{"compound": "ScHf₃N₂", "space_group": "P-3m1, No. 164", "system": "Oᵢ[0] defect, periodic cell with 36 atoms", "method": "r2SCAN meta-GGA", "maximum atomic displacement in the host lattice [Å]": 0.095}
{"compound": "Ti₂ZnSb₃", "space_group": "P-4m2, No. 115", "system": "V_Ti[0] defect, 24-atom supercell, referenced to the pure elements", "method": "SOGGA", "remark": "doubtful: it includes the strain energy of another functional's geometry", "formation enthalpy [eV]": 2.4}
{"compound": "TiTaW", "space_group": "P3m1", "method": "SevenNet-0 (machine-learned potential)", "isotropic shear modulus μ (Hill approximation) [GPa]": 28.12, "polycrystalline Young's modulus (Hill) [GPa]": 80.57, "elastic stiffness constant C11 [GPa]": 231.4, "elastic stiffness constant C12 [GPa]": 184.5, "elastic stiffness constant C13 [GPa]": 172.2, "elastic stiffness constant C33 [GPa]": 279.5}
{"compound": "Pt2AgAuGa4", "space_group": "Pm", "method": "GGA-PBEsol", "heat of formation [eV/atom]": -0.4}